Q: What does r2SCAN give for SrPtCuGa2 (P4/nmm) (+1.5% biaxial strain in the (001) plane, other dimensions held)?
A: The strain-induced change in total energy is 4.962 meV atom⁻¹ and the average in-plane normal stress (+ tensile, − compressive) is 2.598 GPa.